According to r²SCAN, a Zn atom (bonded to 5 O; 2.72 Å from the defect) at interstitial H (charge +1; as a hydroxyl; nearest metals Ga at 2.4 Å, Ga at 2.5 Å, Zn at 2.7 Å, Ga at 3.0 Å and Ga at 3.1 Å) in amorphous InGaZnO4 (remark: such values missed their lab check; a learned potential made the glass) has a zinc-67 quadrupolar coupling C_Q of 11.3 MHz and an electric-field-gradient (EFG) asymmetry η of 0.54.